Simulation summary

the gas-phase dissociation AlMe2(NiPr2) → AlMe2 + NiPr2
functional: ωB97M-V//ωB97X-D3(BJ)
remark: not checked against measurements
bond dissociation energy (BDE) at 0 K: 4.08 eV

amorphous 3:1:2 indium-gallium-zinc oxide, In atom (bonded to 6 O; 3.79 Å from the defect) at an O vacancy holding one H (charge +1; as H on metal; the missing O was bonded to 1 In, 1 Ga and 2 Zn; nearest metals Zn at 2.0 Å, Zn at 2.0 Å, In at 2.5 Å, Ga at 2.9 Å and Ga at 3.2 Å)
functional: r²SCAN
remark: such values missed their lab check, which had only other elements; a learned potential made the glass; the sign means little, as η is near 1
quadrupole coupling constant C_Q of ¹¹⁵In: -296 MHz
electric field gradient asymmetry parameter: 0.99

H-adsorbed AlN(101̄0) (θ = 4.3 H/nm², initially adsorbate-free surface), 0.93 nm² cell
functional: r²SCAN+rVV10
mean Bader charge before modification of surface N bonded to 1 H of the added atoms: -2.42 e
final-state mean Bader charge of surface nitrogen bonded to 1 added H: -2.07 e
dbb(N–Al), mean over intact back bonds, before modification, surface N bonded to 1 added H: 1.804 Å
mean interatomic distance along intact N–Al back bonds in the modified surface, for surface N binding 1 added H: 1.890 Å

coincidence interface of Al(111) with Ti(0001), matched at 13:12 surface cells, rotated by 16.1°, Ti strained by 0.2% and 0.2%
functional: GGA-PBEsol
remark: the same calculation in r2SCAN missed its lab check; an idealized interface; a lower structure may exist; its electronic or magnetic state is unsure; the misfit has moved into the conductor
thermodynamic work of adhesion: 3.37 J m-2
separation energy of the interface, with interfacial atoms staying on their original sides: 3.77 J m-2

a-TiO₂ (4.1 OH/nm²), reaction Mo(MeCp)(CO)2(NO) → Mo(MeCp)(CO)(NO)* + CO (Mo(MeCp)(CO)2(NO) = dicarbonyl(methylcyclopentadienyl)(nitrosyl)molybdenum), 1.46 nm² cell
functional: HSE06-D3(BJ)//r²SCAN+rVV10
remark: r2SCAN+rVV10 missed its lab check on barriers; one patch of a glass that a learned potential made
activation energy Ea referenced to the adsorbed state: 1.48 eV
ETS relative to the separated reactants: 0.28 eV

wurtzite GaN [P63mc], vacancy of Ga, charge -2, spin 1/2, about Cs symmetry, nucleus: Ga with 4 N at 1.85 to 1.98 Å, 3.86 Å from the atom with the most spin, mean of 2 alike
functional: DD-PBE0 on HSE06 geometries
remark: the isotropic part lacks core polarization
gallium-69 contact hyperfine constant: -5.35 MHz
⁶⁹Ga anisotropic hyperfine parameter b (A∥ = a + 2b): 0.28 MHz

amorphous Ga-Zn oxide (Ga:Zn = 1:2), O atom (bonded to 1 Ga and 3 Zn; 3.60 Å from the defect) at interstitial H (charge -1; as H on metal; nearest metals Zn at 1.6 Å, Zn at 1.8 Å, Ga at 2.8 Å, Ga at 2.9 Å and Ga at 3.1 Å)
functional: r²SCAN
remark: such values missed their lab check; a learned potential made the glass; usually not the lowest form at this charge
¹⁷O NMR quadrupolar coupling parameter C_Q: 3.22 MHz
electric field gradient asymmetry parameter: 0.61

4H-SiC, silicon–carbon divacancy, 4H polytype, charge -2, on the Si site with 4 C at 1.88 to 1.89 Å and the C site with 4 Si at 1.88 to 1.90 Å, atom: Si with 3 C at 1.88 Å, 1.9 Å from the defect
functional: r²SCAN ΔSCF
remark: such values missed their lab check; the frozen core may make Si's shifts 10 to 20% too large; less sure, as charge may have moved towards the hole
Si 2p core-level shift relative to the same site in the perfect crystal: -0.62 eV
Si 2p core-level binding energy shift relative to the average over Si sites in the perfect crystal: -0.64 eV
final-state contribution to the Si 2p core-level shift relative to the same site in the perfect crystal: -0.66 eV

an isolated pair of neutral Ar and Ca atoms, lowest electronic state found
functional: scalar-relativistic r²SCAN
E_HOMO at R = 3 Å: -3.50 eV
E_HOMO at R = 3.25 Å: -3.58 eV
E_HOMO at R = 3.5 Å: -3.66 eV
E_HOMO at R = 3.75 Å: -3.71 eV
E_HOMO at R = 4 Å: -3.76 eV

borosilicate glass B-O scission by H₂F₃⁻ (aqueous, cluster model B(OH)₂-OSi(OH)₃), 3 further explicit waters, etchant at 1 mol/L, associative path
functional: PBE0-D3(BJ)/SMD//B3LYP-D4
remark: this method missed its lab check; in ωB97M-V/SMD it lies below a neighboring minimum, so is no barrier from that side
ΔG‡(TS2, H transfer) measured from the separated reactants at 25 °C: 20.4 kJ/mol

amorphous InGaZnO₄ cooled from the melt at 270 K/ps, O atom (bonded to 2 Ga and 1 Zn; 3.53 Å from the defect) at an O vacancy (charge 0; the missing O was bonded to 1 In and 3 Zn; nearest metals In at 1.4 Å, Zn at 1.7 Å, Zn at 2.1 Å, Zn at 2.4 Å and Ga at 3.7 Å)
functional: LAK on r²SCAN geometries
remark: such values missed their lab check; a learned potential made the glass
¹⁷O NMR quadrupolar coupling parameter C_Q: 5.23 MHz

amorphous H₁₂Si₁₀₈ (a-Si:H, 10 at.% H), reaction Si-H + HF → Si-F + H2 of one molecule with one Si-H bond, at one 1.5 Å bond picked as typical, with the attacked Si bonded to H at 1.50, Si at 2.30, Si at 2.30 and Si at 2.36 Å, and the leaving H to 1 Si, before the molecule comes
functional: r²SCAN+rVV10
remark: a learned potential made the glass
attacked-Si Bader charge: 0.63 e
Bader effective charge of the departing H atom: -0.63 e

bond scission of adsorbed SiCl₃N(CH₃)₂ that gives N(CH₃)₂* and SiCl₃* on Si-terminated MoSi₂(112) with the tetragonal crystal structure
functional: RPBE//rev-vdW-DF2
remark: not checked against measurements
energy of reaction with all species adsorbed separately: -1.28 eV

clean (0001) surface of cobalt, reaction MoCl5 → MoCl4* + Cl* at a full inhibitor layer of acetylacetone (enol) (bound by Hacac → C5H7O2* + ½ H2; 2.7 per nm²), 1.47 nm² cell, gas at 10 Pa
functional: transition-state theory on optB88-vdW//r²SCAN+rVV10
remark: not checked against measurements; each molecule is taken to wait as the bound ion; from a constrained structure, not a true saddle; the adsorbed precursor is ionized, so this holds only at about one per cell; the top may be a constrained point on the way into the layer; with estimated vibrations
activation energy of the reaction from the adsorbed state, from the local Arrhenius slope at 400 °C: 0.75 eV
log10 of the rate constant from the adsorbed state in s⁻¹ at 400 °C: 6.5
log10 of the forward rate per site in s⁻¹ at 400 °C, ignoring the reverse reaction: 4.1

gas-phase reaction Zr(OH)4 → Zr(OH)3 + OH
functional: a collision-limit estimate on r²SCAN-D4//PBE0-D3(BJ)
remark: not checked against measurements
log10 k∞ (s⁻¹), upper bound, 200 °C: -39.4
log10 k∞ (s⁻¹), upper bound, 300 °C: -29.7
log10 k∞ (s⁻¹), upper bound, 400 °C: -22.9

hydroxylated m-HfO₂(1̄11) with 2.3 terminal and 2.3 bridging OH groups per nm², band of the skeletal bend at Hf bonded to five O (mixed with the Hf-O stretch of O bonded to two Hf; skeletal bend at Hf bonded to seven O; the higher in wavenumber of 2 such; one mode per cell) at the reacting site after the step O-H* + Hf(OMe)4 → O-Hf(OMe)3* + MeOH, 1.3 nm² cell
functional: GGA-PBEsol
remark: not checked against measurements; the product may have lower forms
out-of-plane IR intensity per cell: 27 km/mol

gaseous AsOBr2, name: dibromooxoarsenic
functional: binary-encounter-Bethe (BEB) theory on Hartree-Fock orbitals with an ωB97M-V threshold
remark: not checked against measurements; its ionization threshold is unsure
total electron-impact ionization cross section at 12 eV: 0.256 Å²
total electron-impact ionization cross section at 15 eV: 1.84 Å²
total electron-impact ionization cross section at 20 eV: 4.68 Å²
total electron-impact ionization cross section at 30 eV: 8.37 Å²
total electron-impact ionization cross section at 50 eV: 11.2 Å²
total electron-impact ionization cross section at 70 eV: 11.6 Å²

180° domain wall on the (112̄0) plane in wurtzite ZnSe, the armchair inversion boundary, at +3% biaxial strain across the polar axis
functional: GGA-PBEsol
remark: not checked against measurements
DW energy: 119.4 mJ/m²
Ea for one-step motion of the whole domain wall, per unit area: 110.1 mJ/m²
polarisation change across the domain wall: 110.0 μC cm⁻²

gas-phase electron–NFCl₂ collision process yielding the NFCl⁺ fragment ion, a neutral Cl atom and 2 free electrons
functional: ωB97M-V//ωB97X-D3(BJ)
remark: not checked against measurements
thermochemical threshold Eth(0 K): 12.17 eV

Al₃Cu₂ [#164], (10-11) top surface, current along [-12-10], single crystal with fully diffuse surfaces
functional: r²SCAN + a Boltzmann size-effect model
remark: not checked against measurements; its bulk resistivity comes from a calculation that missed its lab check
thin-film resistivity at 295 K and 5 nm thickness: 20.7 μΩ cm
thin-film resistivity at 295 K and 10 nm thickness: 13.9 μΩ cm
thin-film resistivity at 295 K and 20 nm thickness: 10.0 μΩ cm

nitrogen diffusion from below toward the Ru(0001) surface, 1.7 N atoms/nm², from its most stable site up to 2.15 Å deep to that on the surface
functional: BEEF-vdW on rescaled rev-vdW-DF2 geometries
overall energy barrier without zero-point correction: 0.50 eV

free pair of neutral chlorine and tellurium atoms, lowest electronic state found, relative to the separate atoms
functional: scalar-relativistic Hartree-Fock
remark: not checked against measurements
interatomic potential energy U(r) at r = 0.25 Å: 9239.5 eV
interatomic potential energy U(r) at r = 0.3 Å: 6169.9 eV
interatomic potential energy U(r) at r = 0.35 Å: 4182.6 eV
interatomic potential energy U(r) at r = 0.4 Å: 2940.9 eV
interatomic potential energy U(r) at r = 0.45 Å: 2141.3 eV
interatomic potential energy U(r) at r = 0.5 Å: 1607.2 eV

CoCp2 adsorbed on amorphous SiO2 with 4.1 Si-CH3 per nm², coverage 0.69 per nm², intact
functional: r²SCAN+rVV10
remark: one small patch, and a learned potential made the glass
q_ads (Bader, net): 0.01 e
adsorption-induced change in vacuum level, ΔE_vac: 0.08 eV
magnitude of the net Hirshfeld spin moment on the adsorbate: 0.99 μ_B

amorphous 10:1:1 indium-gallium-zinc oxide, O atom (bonded to 4 In; 3.37 Å from the defect) at an O vacancy (charge +2; the missing O was bonded to 3 In; nearest metals In at 2.1 Å, In at 2.3 Å, In at 2.5 Å, In at 2.9 Å and In at 3.4 Å)
functional: HSE06 on r²SCAN geometries
remark: such values missed their lab check; a learned potential made the glass; the sign means little, as η is near 1
¹⁷O NMR quadrupolar coupling parameter C_Q: -2.41 MHz

gas-phase reaction ScFCl2 → ScCl2 + F
functional: a collision-limit estimate on ωB97M(2)//PBE0-D3(BJ)
remark: not checked against measurements
log10 k∞ (s⁻¹), upper bound, 200 °C: -54.7
log10 k∞ (s⁻¹), upper bound, 300 °C: -42.2
log10 k∞ (s⁻¹), upper bound, 400 °C: -33.4

amorphous 2:1:2 indium-gallium-zinc oxide, O atom (bonded to 1 In, 1 Ga and 2 Zn; 2.85 Å from the defect) at interstitial H (charge -1; as H on metal; nearest metals Zn at 1.8 Å, In at 1.8 Å, Zn at 3.0 Å, Ga at 3.0 Å and In at 3.0 Å)
functional: r²SCAN
remark: such values missed their lab check; a learned potential made the glass; usually not the lowest form at this charge; includes a lasting rearrangement of the glass
¹⁷O NMR quadrupolar coupling parameter C_Q: -1.42 MHz
electric field gradient asymmetry parameter: 0.39

clean Si-Co-Si trilayer-terminated CoSi₂(111), intact adsorbed EtOH, coverage 0.91 per nm²
functional: r²SCAN on r²SCAN+rVV10 geometries
work function of the adsorbate-covered surface: 4.06 eV

near-interface H_i at the GaAs(001)/pseudomorphic Al₀.₂₅Ga₀.₇₅As interface, 5.6 Å into the Al0.25Ga0.75As from interface 1, bonded to 1 As + 1 Ga at charge +1, bonded to 1 Al at charge -1
functional: TASK
remark: one site in one model; shallow levels aren't counted
lowest-energy charge state with the Fermi level at the GaAs valence band edge: 1 e
equilibrium charge state with EF at the conduction band edge of GaAs: -1 e

(0001) surface of rhenium carrying 1.0 Br per nm² on the terrace, etch step *Re + *Br → ReBr(g) (the Re is an adatom, and takes Br from the terrace), 1.05 nm² cell
functional: RPBE//r²SCAN+rVV10
remark: not checked against measurements; the open-shell product is less sure
energy change of reaction through to fully separated products: 5.59 eV
product desorption energy: 5.40 eV
E_des (from the most stable adsorbed form found): 6.04 eV

free pair of neutral sulfur and krypton atoms, lowest electronic state found, relative to the separate atoms
functional: scalar-relativistic Hartree-Fock
remark: not checked against measurements
interatomic potential energy U(r) at r = 1.8 Å: 5.447 eV
interatomic potential energy U(r) at r = 2 Å: 3.327 eV
interatomic potential energy U(r) at r = 2.2 Å: 2.535 eV
interatomic potential energy U(r) at r = 2.4 Å: 1.683 eV
interatomic potential energy U(r) at r = 2.6 Å: 0.952 eV
interatomic potential energy U(r) at r = 2.8 Å: 0.532 eV

TiAl₃ [#139], 0.2 at.% excess Al, D022 structure
functional: RPBE + dilute-defect thermodynamics
remark: the same calculation in r2SCAN missed its lab check on diffusion in compounds
effective activation energy for Al-vacancy-mediated diffusion in the basal plane at 300 °C (formation + migration): 3.21 eV
effective activation energy for Ti-vacancy-mediated diffusion in the basal plane at 300 °C (formation + migration): 2.98 eV
total effective activation energy Q for diffusion perpendicular to the c axis by the Al antisite/vacancy defect pair at 300 °C, sum of formation and migration terms: 3.30 eV
total effective activation energy Q for diffusion perpendicular to the c axis by the Ti antisite/vacancy defect pair at 300 °C, sum of formation and migration terms: 5.86 eV
effective activation energy for divacancy-mediated diffusion in the basal plane at 300 °C (formation + migration): 3.76 eV
effective activation energy of diffusion perpendicular to the c axis at 300 °C, Al interstitial mechanism, formation and migration included: 2.81 eV

the reaction Co(PF3)2* → Co(PF3)* + PF3* on Co/Si-terminated CoSi(100)
functional: harmonic transition-state theory on rev-vdW-DF2
remark: this method missed its lab check on barriers; a bond is so stretched that an adsorbate may be little more than its pieces; no saddle, as the path falls straight to the products
log10 kf(200 °C) in s⁻¹: 12.1
log10 kf(300 °C) in s⁻¹: 12.1
log10 kf(400 °C) in s⁻¹: 12.1